Calculated properties

LAK + Boltzmann transport with a constant relaxation time run on LaMg2Ni (Cmcm, #63), r2SCAN-relaxed structure, a < c < b (remark: the same calculation in r2SCAN missed its lab check on Hall coefficients for a constant mean free path; a component's sign depends on the scattering that is assumed; so anisotropic that a polycrystal's value can lie far from the mean) finished: weak-field ordinary Hall coefficient at 295 K with the magnetic field along the a axis = 7.79 ×10⁻¹⁰ m³/C, ordinary RH at 295 K (H ∥ b, low-field limit, negative if electron-like) = -0.232 ×10⁻¹⁰ m³/C, low-field ordinary Hall coefficient RH at 295 K for B ∥ c = -5.66 ×10⁻¹⁰ m³/C, direction-averaged initial slope dρ_H/dB of the ordinary Hall resistivity at 295 K (negative if electron-like) = 0.633 ×10⁻¹⁰ m³/C